First-principles data

compound	case	method	remark	harmonic wavenumber [cm-1]
OH-terminated α-cristobalite SiO2(101) with 4.9 single Si-OH groups per nm²	band of the antisymmetric N-C stretch of CH3 bonded to N (mixed with the rock of CH3 bonded to N; one mode per cell) at the reacting site after the step O-Hf(C5H5)(NMe2)2* → O-HfH(C5H5)(NMe2)* + MeN=CH2 (earlier: HfCp(NMe2)3 binds at O-H and loses NMe2 as HNMe2), cell area 1.6 nm²	PBEsol	such values missed their lab check in r2SCAN+rVV10; the product may have lower forms	1171